{"formula": "bare (010) surface of NiSi (space group Pnma, b < a and b < c)", "case": "Cl atom (bonded to Ga) of intact adsorbed GaCl3, θ = 0.89 nm⁻²", "xc": "RPBE ΔSCF on r2SCAN+rVV10 geometries", "remark": "its lab check passed, but had no case like this; the thin slab distorts; the surface is metastable, as it has a lower form; partly dissociated, with a bond stretched by over 18%; at best metastable, as a reacted form is lower; a charge-transfer final state, so the main line may lie higher", "E_B(Cl 2p3/2) (E_F = 0, calibrated to one experimental line) [eV]": 198.54}
{"formula": "freestanding ZrO2 membrane with (101) faces and 8 cation layers, derived from the polar oIII polymorph (Pca2_1)", "case": "polar axis ∥ c, 1 × (O → N at the P+ surface, O → F at the P− surface)/37 Å²", "xc": "r2SCAN on r2SCAN+rVV10 geometries", "remark": "not checked against measurements; the bare film is only metastable", "energy change from the bare film (per pair of charges put on the faces, taking up HF and NH3 and giving off H2O, negative if favorable) [eV]": -0.360}
{"formula": "a-Ga-Zn-O (cation ratio Ga:Zn = 2:1)", "case": "Zn atom (bonded to 4 O at 1.91 to 2.18 Å), pristine structure from quench run 6", "xc": "HSE06 on r2SCAN geometries", "remark": "such values missed their lab check; a learned potential made the glass", "nuclear quadrupole coupling constant C_Q of ⁶⁷Zn [MHz]": 50.6}
{"formula": "chlorine-terminated Si0.5Ge0.5 (100) in the 2×1 reconstruction with singly capped dimer atoms", "case": "one impact of a neutral 15 eV Ar atom, normal incidence aimed 0.53 Å from Cl and 1.22 Å from Ge, the first 2.0 Å above the top and the second at the top, slab at 0 K, host's highest atom as depth zero with negative values above it", "xc": "r2SCAN molecular dynamics", "remark": "one trajectory, not a mean", "ΔPE at 1.3 fs [eV]": -0.01, "ΔPE at 8.9 fs [eV]": 0.06, "ΔPE at 16.6 fs [eV]": 0.91, "ΔPE at 25 fs [eV]": 5.30, "ΔPE at 29.2 fs [eV]": 7.64, "ΔPE at 41.7 fs [eV]": 7.99}
{"formula": "Ti2AlN", "sg": "P6_3/mmc, no. 194", "case": "C bound to the N vacancy, C in 6-fold Ti coordination", "xc": "DFT (r2SCAN)", "C LVM energy (lowest of 3 modes, fixed host) [meV]": 71, "second-lowest of the three local vibrational mode energies of C (host atoms fixed) [meV]": 83, "energy of the highest of the three local vibrational modes of C in a frozen host lattice [meV]": 83}
{"formula": "hafnium oxide", "sg": "Pca2_1, no. 29", "case": "vacancy–Ti defect pair (V_O–Ti_Hf), charge -1, spin 1/2, on the O site with 4 Hf at a mean 2.18 Å, about C1 symmetry, nucleus: Hf with 7 O at 2.03 to 2.25 Å, 3.91 Å from the atom with the most spin", "xc": "r2SCAN on HSE06 geometries", "remark": "the electron may be partly the host's own", "N↑ − N↓ in the atom's Voronoi cell [electrons]": 0.004}
{"formula": "a-Ga-Zn-O (cation ratio Ga:Zn = 1:2)", "case": "O atom (bonded to 1 Ga and 2 Zn; 3.56 Å from the defect) at interstitial H (charge -1; as a hydroxyl; nearest metals Ga at 2.4 Å, Zn at 2.4 Å, Zn at 2.5 Å, Zn at 2.6 Å and Zn at 2.7 Å)", "xc": "DFT (r2SCAN)", "remark": "not checked against measurements; a learned potential made the glass; metals trap two of the electrons, and in HSE06 such forms are almost never as stable as charge +1; without the cell's charged background, about 0.2 eV higher per unit of positive charge; with the core hole its sign may differ", "O 1s binding energy shift without final-state effects, relative to the O average in the defect-free film [eV]": -0.10, "O 1s BE shift (initial state only, same atom, defective minus pristine) [eV]": -0.39}
{"formula": "hexagonal lanthanum oxide", "sg": "P-3m1, no. 164", "case": "substitutional In impurity at the La site (In_La)", "xc": "r2SCAN with HSE06 band edges", "remark": "a further charge may be stable", "lowest value of q among the stable charge states [e]": -2}
{"formula": "bilayer of WSiGeN4 (N-Ge-N-W-N-Si-N from the bottom) on MoSi2N4 in AbBcBbA BcCaCcB stacking", "case": "stacking listed bottom to top, anions in uppercase, layers strained to a common in-plane lattice constant", "xc": "HSE06 on r2SCAN+rVV10 geometries", "remark": "not checked against measurements", "valence band maximum at the Γ point with respect to the top-surface vacuum level [eV]": -5.074, "layer 1 character of the valence-band maximum (bottom layer = 1) [%]": 97, "layer 2 character of the valence-band maximum (bottom layer = 1) [%]": 3, "K-valley conduction band edge E_c relative to the vacuum level on the upper side [eV]": -2.967, "proportion of the conduction-band-edge state localised in layer 1 from the bottom [%]": 0.00, "proportion of the conduction-band-edge state localised in layer 2 from the bottom [%]": 100}
{"formula": "amorphous SiOₓ with x = 1.75 (modelled as Si40O70)", "case": "reaction Si-O + H2 → Si-H + H-O of one molecule with one Si-O bond, at one 1.63 Å bond picked for a low product, with the attacked Si bonded to 4 O, and the leaving O to 2 Si at an angle of 139° to the bond", "xc": "PBE0-D3(BJ) on r2SCAN+rVV10 geometries", "remark": "barely checked against measurements; the glass is a bond-switching model; probably about 0.2 eV too low, to judge by coupled cluster on molecules", "TS energy (relative to the isolated molecule and bare glass) [eV]": 2.25, "transition-state energy above the molecule's lowest state beside the bond [eV]": 2.37}
{"formula": "Ta", "sg": "Im-3m", "case": "randomly placed Zn atoms on Ta sites, 3.0 per 100 lattice sites, atoms at rest, averaged over directions", "xc": "PBEsol + Kubo-Greenwood", "ρ_res [μΩ cm]": 15.4, "residual electrical resistivity normalized by defect concentration [μΩ cm per % of sites]": 5.1}
{"formula": "Si-Si bond rupture of SiF2-Si under attack by HF2⁻ (with NH4⁺) in aqueous solution, on an edge of a ten-atom cage of silicon with H caps, as on a (100) face (cluster model)", "case": "associative mechanism, not the lowest pathway located, 3 additional explicit waters, preformed etchant complex at 1 mol/L", "xc": "LC-ωPBE-D3(BJ)/SMD//B3LYP-D4", "remark": "this method missed its lab check; rough, as a constrained structure stands in for a saddle", "activation free energy at 25 °C (largest rise from the reactants or any earlier minimum) [kJ mol⁻¹]": 71.4}
{"formula": "diamond cubic silicon", "sg": "Fd-3m, no. 227", "case": "Co–Sn defect pair (Co_i–Sn_Si), charge +1, spin 1, about C2v symmetry, nucleus: Sn with 4 Si at 2.52 to 2.57 Å and 1 Co at 2.85 Å, part of the defect, 2.85 Å from the atom with the most spin", "xc": "PBEsol on HSE06 geometries", "remark": "rough, as it's sensitive to the k-mesh; the isotropic part lacks core polarization", "isotropic component of the tin-119 hyperfine tensor [MHz]": -21.1, "A_dip(¹¹⁹Sn) (A∥ = A_iso + 2A_dip) [MHz]": 3.53}
{"formula": "a-SiO2 slab with a surface OH concentration of 4.1 per nm²", "case": "reaction O-H* + O-SnI3* → (O)2SnI2* + HI (later ligand exchange; following O-H* + SnI4 → O-SnI3* + HI; the grafted Sn is bonded to one O of the surface), slab area 1.45 nm² per cell", "xc": "rev-vdW-DF2//r2SCAN+rVV10", "remark": "r2SCAN+rVV10 missed its lab check on barriers; one patch of a glass that a learned potential made", "E_a [eV]": 1.46, "reverse activation energy relative to the adsorbed products [eV]": 0.38}
{"formula": "titanium diboride", "sg": "P6/mmm, no. 191", "case": "AlB2-type, uniaxial tension along [0001], other stress components relaxed", "xc": "DFT (r2SCAN)", "Ti-B bond length (most elongated bond of this type) under a tensile strain of 12.5% [angstrom]": 2.503, "Ti-B bond length (most elongated bond of this type) under a tensile strain of 15% [angstrom]": 2.530, "Ti-B bond length (most elongated bond of this type) under a tensile strain of 17.5% [angstrom]": 2.558, "Ti-B bond length (most elongated bond of this type) under a tensile strain of 20% [angstrom]": 2.587, "Ti-B bond length (most elongated bond of this type) under a tensile strain of 22.5% [angstrom]": 2.615, "Ti-B bond length (most elongated bond of this type) under a tensile strain of 25% [angstrom]": 2.645}
{"formula": "the reaction SiCl4* → SiCl3* + Cl* on Ni-terminated δ-Ni2Si(100) (axes b < a < c) precovered with 15.3 Si per nm²", "case": "1.05 nm² cell", "xc": "optB88-vdW//rev-vdW-DF2", "remark": "not checked against measurements", "reaction energy with each species adsorbed separately [eV]": -0.92}
{"formula": "gaseous HfH(NMe2)2", "case": "name: bis(dimethylamido)hydridohafnium", "xc": "G0W0@ωB97X-D3(BJ)//ωB97X-D3(BJ)", "remark": "not checked against measurements", "IE of occupied level 13, numbered from the top with degenerate levels merged [eV]": 20.0, "IE of occupied level 14, numbered from the top with degenerate levels merged [eV]": 23.0, "IE of occupied level 15, numbered from the top with degenerate levels merged [eV]": 27.2, "IE of occupied level 16, numbered from the top with degenerate levels merged [eV]": 39.1}
{"formula": "scission of surface-bound RhCl(PF3) into surface-bound RhCl and PF3 on Rh(100)", "xc": "r2SCAN+rVV10//rev-vdW-DF2", "remark": "the same calculation in rev-vdW-DF2 missed its lab check; an earlier saddle may be higher", "forward barrier E_a,fwd, referenced to the adsorbed reactant [eV]": 0.00}
{"formula": "bare Ru(0001)", "case": "band of the antisymmetric Si-Cl stretch of Cl bonded to Ru and Si (one mode per cell) at the reacting site after the step SiCl4 → SiCl3* + Cl*, 1.0 nm² cell", "xc": "DFT (PBEsol)", "remark": "such values missed their lab check in r2SCAN+rVV10; the product may have lower forms", "harmonic vibrational frequency [cm^-1]": 369}
{"formula": "W(110) (clean)", "case": "band of the symmetric Mo-F stretch of F bonded to Mo and W (mixed with the W-F stretch of F bonded to Mo and W; one mode per cell) at the reacting site after the step MoF6 → MoF5* + F*, supercell cross-section 1.1 nm²", "xc": "rev-vdW-DF2", "remark": "the product may have lower forms", "d_avg of the bonds involved in the stretching mode [angstrom]": 2.057}
{"formula": "aqueous cleavage of the Si-N bond of SiCl(OH)2-NHSiH3 (a cluster model of nitride with leftover Cl) by H2PO4⁻", "case": "3 additional explicit H₂O, etchant at 1 mol L⁻¹, associative reaction path", "xc": "ωB97M-V/SMD//B3LYP-D4", "remark": "this method missed its lab check; the change with temperature is unreliable; ωB97M-V's Si-N barriers are far below those from measured etch rates", "activation free energy at 80 °C (largest rise from the reactants or any earlier minimum) [kJ mol⁻¹]": 41.1, "common logarithm of the transition-state theory (TST) rate per bond per second in 1 molar etchant at 80 °C": 6.8, "activation free energy at 160 °C (largest rise from the reactants or any earlier minimum) [kJ mol⁻¹]": 58.4, "common logarithm of the transition-state theory (TST) rate per bond per second in 1 molar etchant at 160 °C": 5.9}
{"formula": "Al_Zr point defect close to the interface of amorphous ZrO2 on amorphous Al2O3", "case": "distance to interface 1 = 0.7 Å, in a-ZrO2, O coordination number 7", "xc": "hybrid DFT (HSE06)", "remark": "one site in one model; includes a wider rearrangement of the stack; involves a charge at which the stack's own anions bond to each other; this method missed its lab check; includes rebonding", "mass-weighted structural difference between the equilibrium geometries in charge states +1 and -1 [amu^½ Å]": 15.9}
{"formula": "amorphous InGaZnO_x (In/Ga/Zn molar ratio 2/1/3)", "case": "O atom (bonded to 2 In and 1 Ga at 1.87 to 2.21 Å), pristine structure from quench run 6", "xc": "HSE06 on r2SCAN geometries", "remark": "such values missed their lab check; a learned potential made the glass", "C_Q (e²qQ/h) of ¹⁷O [MHz]": 5.17}
{"formula": "α-alumina", "case": "Zr–Zr defect pair (Zr_Al–Zr_Al), charge +1, spin 1/2, about D3 symmetry, nucleus: Al with 6 O at 1.81 to 2.00 Å, 2.93 Å from the atom with the most spin, mean of 6 alike", "xc": "hybrid DFT (HSE06)", "remark": "the isotropic part lacks core polarization", "aluminum-27 A-tensor principal value closest to zero [MHz]": 2.50, "²⁷Al principal hyperfine constant A_ii (middle in magnitude) [MHz]": 2.67, "largest-magnitude principal component of A(²⁷Al) [MHz]": 3.78}